Co₄Ni₃Ag intermetallic [P-4m2, tetragonal] by PBEsol => heat of formation 0.13 eV per atom
Ga₅InP₂Sb₄ [P3m1, trigonal] by LDA (remark: doubtful: it includes the strain energy of another functional's geometry) => heat of formation -0.11 eV per atom
vanadium titanium rhenium sulfide (V₂TiReS₈) [Pm, monoclinic] by HSE06+D3(BJ) (remark: doubtful: it includes the strain energy of another functional's geometry) => heat of formation -1.09 eV per atom
Co₃Ba₂Sb₂O₂ [I4/mmm, tetragonal] by rMS-RPBEl (remark: doubtful: it includes the strain energy of another functional's geometry) => heat of formation -0.91 eV per atom
AlSBr [P2₁/m, monoclinic] by rev-vdW-DF2 => heat of formation -1.28 eV per atom
LiTePSe [R3m, rhombohedral] by HSE06 (remark: doubtful: it includes the strain energy of another functional's geometry) => heat of formation -0.24 eV per atom
Hf8Ni4As3P [Cm] by PET-OMat-S (machine-learned potential) => heat of formation -0.83 eV per atom
NTe [Cmcm, orthorhombic], input structure: Cmcm, No. 63 by LDA => heat of formation 0.79 eV per atom
Hf₂Pr₂O₅S₂ [I4/mmm, tetragonal] by r2SCAN (remark: doubtful: it includes the strain energy of another functional's geometry) => heat of formation -3.53 eV per atom
TiPtNi2Si4 [Pm] by r2SCAN => heat of formation -0.47 eV per atom
Mn₃Sn intermetallic [Pm-3n, cubic] by PBEsol (remark: not the ground state) => heat of formation 0.25 eV per atom
ordered TiP₀.₅Sb₀.₅ [P6₃/mmc, hexagonal] by LDA => heat of formation -1.03 eV per atom
MnTiWReTa₄ [Pmm2, orthorhombic] by PET-OMat-S (machine-learned potential) => heat of formation -0.18 eV per atom
Hf2MnFeIr2Al2 [P-4m2] by rVV10 => heat of formation -0.65 eV per atom
ordered Hf₁.₅Ti₀.₅CS [P-3m1, trigonal] by PBEsol => heat of formation -1.43 eV per atom
ordered GeS₀.₅Se₀.₅ [P4/mmm, tetragonal] by r2SCAN => heat of formation -0.13 eV per atom
Ti₃NbMn₄ intermetallic [Fmmm, orthorhombic] by mBEEF (remark: doubtful: it includes the strain energy of another functional's geometry) => heat of formation -0.08 eV per atom
Cs2Na2Mg4Sb3As [I4mm] by LDA (remark: doubtful: it includes the strain energy of another functional's geometry) => heat of formation -0.55 eV per atom
ZrIrCuAl intermetallic [P-43m, cubic] by vdW-DF-cx (remark: doubtful: it includes the strain energy of another functional's geometry) => heat of formation -0.57 eV per atom
zirconium copper phosphide (Zr₃CuP) [Cmcm, orthorhombic] by BEEF-vdW => heat of formation -0.59 eV per atom
Ca₃PtPd₈ intermetallic [R-3m, rhombohedral] by PBEsol => heat of formation -0.57 eV per atom
molybdenum cobalt silicide (MoCo₃Si₅) [I-4m2, tetragonal] by r2SCAN => heat of formation -0.35 eV per atom
RhPdIn2 [P4/mmm], P4/mmm order with 67% unlike pairs by HSE06 (remark: doubtful: it includes the strain energy of another functional's geometry) => heat of formation -0.66 eV per atom
Sn₃V₂S₃Se₇ [P3m1, trigonal] by MACE-MPA-0 (machine-learned potential) (remark: doubtful: it includes the strain energy of another functional's geometry) => heat of formation -0.41 eV per atom